Simulation summary

Within DFT-LDA, Ag2NiSn (space group P4/nmm) is found to have a calculated band gap E$_g$ of 0.00 eV.
A (001)-oriented surface of tetragonal sodium thioarsenate (Na$_3$AsS$_4$) (space group P-42$_1$c) (10.8-Å-thick slab) was studied in rev-vdW-DF2 (remark: doubtful: it includes the strain energy of another functional's geometry), where its surface energy per unit area equals 0.42 J/m2.
orthorhombic HfZrNbGeO$_8$ (space group P222) was studied in GGA-PBE, where its alloy formation enthalpy from the P422 parent compounds HfZrNb$_2$O$_8$ and HfZrGe$_2$O$_8$ equals -37.96 meV per atom.
Within RPBE, a (110)-oriented surface of tetragonal copper indium telluride (CuInTe$_2$) (space group I-42d) (6.6-Å-thick slab) (remark: doubtful: this method may have relaxed the cell to another structure than the given one) is found to have a conduction band minimum below the vacuum level of 4.05 eV.
the wurtzite indium(III) nitride (10-10) surface (12.4-Å-thick slab) was studied in r²SCAN (remark: doubtful: it includes the strain energy of another functional's geometry), where its surface energy per unit area equals 1.39 J/m2.
Within GGA-PBE, rhombohedral Al$_4$PAs$_2$Sb (space group R3m) is found to have a C13 of 32.30 GPa, a C33 of 131.8 GPa, a C44 of 32.85 GPa, a polycrystalline Poisson's ratio ν (Hill average) of 0.255, a Vickers hardness (empirical model) of 5.677 GPa and a longitudinal acoustic velocity (polycrystalline average) of 5.722 km/s.
A (11-20) surface slab of HgIn (thickness t ≈ 7 Å) was studied in GGA-PBE, where its calculated band gap E$_g$ equals 0.00 eV.
Within revPBE, the orthorhombic HfTiN (100) surface (space group Cmmm) (7.0-Å-thick slab) is found to have a calculated band gap E$_g$ of 0.00 eV.